DFT results

With rev-vdW-DF2, we obtain for CIN (Pmmn, no. 59) an orientationally averaged effective hole mass (harmonic average) of 1.104 m_e.
Calculations on Cs<sub>2</sub>LiBiCl<sub>6</sub> (Fm-3m, no. 225) with HSE yield a bulk elastic modulus of 20 GPa.
With r²SCAN, we obtain for Ti<sub>12</sub>CO<sub>3</sub>N<sub>2</sub> (Cmm2, no. 35) (at 2.5 GPa) a maximum first-shell Ti–neighbour separation r<sub>max</sub> of 2.102 Å and a change in cell volume of -1.196 %.
With GGA-PBEsol, we obtain for L12 Ni<sub>3</sub>Si (under +1.2% shear between [110] and [001]) a calculated VBM–CBM gap of 0.00 eV. When unstrained Ni3Si (Pm-3m) is measured, the band gap is 0 eV (metallic, no gap).
With GGA-PBEsol, we obtain for filled skutterudite CaRu<sub>4</sub>Sb<sub>12</sub> a longitudinal acoustic velocity (polycrystalline average) of 4.459 km/s, a S-wave velocity of the polycrystalline material of 2.336 km/s and a Debye temperature (elastic) of 267.8 K.
Calculations on Sr4N2HCl (R-3m) with evGW0@r2SCAN yield a calculated VBM–CBM gap of 3.00 eV.
Calculations on IrPtSi2 (Pmc21) with GGA-PBEsol yield a bulk elastic modulus of 218 GPa.
With WC, we obtain for TiRh7 (Fm-3m) (+1% biaxial strain in the (110) plane) a calculated VBM–CBM gap of 0.00 eV.
With r²SCAN, we obtain for AuTlI<sub>4</sub> (C2/m, no. 12) (at 1 GPa) a volume of 38.7 A^3/atom.
Calculations on Hf<sub>3</sub>Co<sub>6</sub>B<sub>3</sub>Si<sub>2</sub>Ge (Fmm2, no. 42) with HSE yield a density of states N(E) averaged over approximately E<sub>F</sub> ± 0.4 eV of 0.266 states/eV per atom.
With HSE, we obtain for CaTeF<sub>6</sub> (C2/m, no. 12) a calculated VBM–CBM gap of 5.74 eV.
Calculations on silver indium bismuth iodide (Ag2InBiI6) (R3, #146) with HSE (remark: doubtful) yield a m<sub>e</sub>* of 0.48 m_e.